Computed values

1. intermetallic La5CoSn (P4/mmm), rhodium substituting for cobalt, 1 in every 4 substituted: PET-OMat-S (machine-learned potential) substitutional energy -1.3 eV
2. intermetallic Ir2NiCu2Al5 (Amm2), cadmium substituting for aluminum (next to 6 Al, 6 Cu and 2 Ni), 1 in every 20 substituted: LDA (remark: doubtful: it includes the strain energy of another functional's geometry) substitutional energy 0.7 eV
3. rock-salt hafnium(IV) carbide, palladium substituting for hafnium, 1 in every 16 substituted: HSE06 substitutional energy 5.6 eV
4. Ge3Si3N8 (P3), Sn substituting for Ge (site 1 of 2), 1 in 6: LAK (remark: doubtful: it includes the strain energy of another functional's geometry) substitutional energy 1.1 eV
5. Ba2CaRuO6 (barium calcium ruthenium oxide) (Fm-3m), tantalum substituting for calcium, 1 in every 4 substituted: PBEsol (remark: not the ground state) substitutional energy -3.2 eV
6. Ti3Ir2Si3 (titanium iridium silicide) (Cmcm), copper substituting for iridium, 1 in every 12 substituted: PBEsol substitutional energy 1.2 eV
7. MgRhF6 (magnesium rhodium fluoride) (R-3), bismuth substituting for rhodium, 1 in every 4 substituted: r2SCAN substitutional energy -1.8 eV
8. In3Te4 (R-3m), Al substituting for In (site 1 of 2), 1 in 12: HSE06+D3(BJ) substitutional energy 0.0 eV
9. gallium(I) tetrachloroaluminate (P21/c), sulfur substituting for chlorine (site 2 of 4), 1 in every 16 substituted: rVV10 substitutional energy 2.3 eV
10. 3R β-CuCNS, aluminum substituting for copper, 1 in every 8 substituted: r2SCAN substitutional energy 1.9 eV
11. TaWS2Se2, antimony substituting for selenium (next to 1 Ta and 2 W) in a sheet, 1 in every 12 substituted: PBEsol substitutional energy 1.8 eV
12. In5GaAs4Sb2 (P3m1), silicon substituting for arsenic (site 1 of 4), 1 in every 12 substituted: HSE06 (remark: doubtful: it includes the strain energy of another functional's geometry) substitutional energy 1.6 eV
13. Mg3BN3 (P4/mmm), Be substituting for Mg (4-fold site), 1 in 12: LAK (remark: doubtful: it includes the strain energy of another functional's geometry) substitutional energy 0.9 eV
14. dinickel orthosilicate spinel, copper substituting for nickel, 1 in every 8 substituted: r2SCAN substitutional energy 1.4 eV
15. Ti2Pt9Ge (titanium platinum germanide) (P4/mmm), gold substituting for platinum (site 1 of 4), 1 in every 18 substituted: PBEsol substitutional energy 0.8 eV
16. dilithium oxide (Fm-3m), hafnium substituting for lithium, 1 in every 32 substituted: HSE06 (remark: doubtful: it includes the strain energy of another functional's geometry) substitutional energy 6.6 eV
17. Ca2ScAg3 (P4/mmm), In substituting for Ag (14-fold site), 1 in 12: MS-PBEl (remark: doubtful: it includes the strain energy of another functional's geometry) substitutional energy -0.2 eV
18. Sc5TeSe5 (P-1), Cl substituting for Se (site 3 of 3), 1 in 15: PET-OMat-S (machine-learned potential) substitutional energy 0.1 eV
19. SrNbNO2 (P4mm), barium substituting for strontium, 1 in every 8 substituted: optB88-vdW (remark: doubtful: it includes the strain energy of another functional's geometry) substitutional energy 0.0 eV
20. beta-dialuminium titanium pentaoxide (Cmcm), tin substituting for aluminum, 1 in every 12 substituted: r2SCAN (remark: doubtful) substitutional energy 5.8 eV
21. intermetallic Ag2Cu (P3m1), zinc substituting for silver (site 3 of 6), 1 in every 24 substituted: r²SCAN+SOC substitutional energy -0.1 eV
22. ZnGePAs (Cc), Se substituting for P, 1 in 8: PBEsol (remark: doubtful) substitutional energy 0.4 eV
23. In5AlP6 (C2), Te substituting for P (site 3 of 3), 1 in 18: r2SCAN (remark: doubtful) substitutional energy 1.2 eV
24. Cs3YF6 (cesium yttrium fluoride) (P-1), oxygen substituting for fluorine (site 1 of 3), 1 in every 18 substituted: PBEsol substitutional energy 4.2 eV
25. fergusonite calcium molybdenum oxide, rhenium substituting for molybdenum, 1 in every 4 substituted: r²SCAN+rVV10 substitutional energy 2.4 eV
26. Bi2Al4O9 (Pbam), Cr substituting for Al (4-fold site), 1 in 8: r2SCAN substitutional energy 3.8 eV
27. Y4InSe3 (yttrium indium selenide) (I4/mmm), phosphorus substituting for selenium (site 2 of 2), 1 in every 15 substituted: r²SCAN+SOC (remark: doubtful: it includes the strain energy of another functional's geometry) substitutional energy 0.3 eV
28. Sr2MgAu4Ge3 (strontium magnesium gold germanide) (C222), indium substituting for germanium (4-fold site), 1 in every 9 substituted: HSE06 (remark: doubtful: it includes the strain energy of another functional's geometry) substitutional energy -0.2 eV
29. wurtzite-stannite Cu2CdSiS4, tungsten substituting for cadmium, 1 in every 4 substituted: MACE-MPA-0 (machine-learned potential) substitutional energy 2.9 eV
30. half-Heusler TiPtGe (F-43m), Ta substituting for Ge, 1 in 8: r2SCAN substitutional energy 3.4 eV
31. MgPb2Se3 (P-3m1), Te substituting for Se (next to 6 Pb), 1 in 12: PBEsol substitutional energy 0.6 eV
32. intermetallic PtCuAl6 (Pmmm), zinc substituting for aluminum (site 1 of 3), 1 in every 24 substituted: PET-OMat-S (machine-learned potential) substitutional energy 0.1 eV